Computed values

Cr2HgN (Pmmn), on the lattice of Cr2AuN by DFT-PBEsol (remark: doubtful) -> net magnetic moment μ 0.02 μB/atom
Cu2Pt2Zn (R-3m) by DFT (r2SCAN) -> cell volume per atom 13.6 A^3/atom
Ge4Lu2MnNi3 (P-4m2) by PBEsol+SOC -> D(E) averaged from about 0.2 eV below to about 0.2 eV above E_F 0.552 states/eV per atom, largest local magnetic moment (spin contribution) 1.991 μB, max. abs. orbital moment on a single atom 0.021 μB
Cu2GeO6Sn (Pmm2), under biaxial strain of -1.5% in the (001) plane by PBEsol+DMFT -> largest screened d-shell local moment in the paramagnetic phase 0.928 μB, largest instantaneous d-shell moment m_inst 0.974 μB
Fe2Ni9Si (P4/mmm) by DFT (r2SCAN) -> isotropic aggregate V_S 3.579 km s⁻¹, θ_D from elastic constants 539.0 K
zirconium monosulfide (ZrS) (P-62m) by DFT-PBEsol -> elastic tensor component C33 233.4 GPa, elastic tensor component C44 80.92 GPa, Poisson's ratio ν_H in the Hill approximation 0.314, longitudinal sound velocity v_l (polycrystalline) 6.152 km s⁻¹, isotropic aggregate V_S 3.205 km s⁻¹, θ_D from elastic constants 398.8 K
N2OZr2 (C2/m), under biaxial strain of +2% in the (100) plane by DFT (r2SCAN) -> cell parameter a 13.37 Å, lattice parameter b 3.364 Å, c-axis length 8.402 Å, crystal density 6.069 g/cm3, nearest-neighbor distance averaged over all atoms 2.151 Å, distance from oxygen to the closest atom in its first coordination shell 2.207 Å
C3Ge4Si5 (P3m1), under biaxial strain of -0.8% in the (0001) plane by DFT-PBEsol -> cell volume per atom 15.6 A^3/atom
C6Ge3Si5 (R3m) by DFT (r2SCAN) -> formation energy from the elements 0.45 eV atom⁻¹
NbPt4S6Se4 (P3m1) by OFR2 (remark: doubtful: it includes the strain energy of another functional's geometry) -> formation energy from the elements -0.56 eV atom⁻¹
AgTi7 (Fm-3m) by MACE-MPA-0 (machine-learned potential) (remark: without LO-TO splitting) -> top zone-centre optical mode 184 1/cm
In4NAsSb2 (P3m1) by PET-OMat-S (machine-learned potential) -> formation energy from the elements 0.13 eV atom⁻¹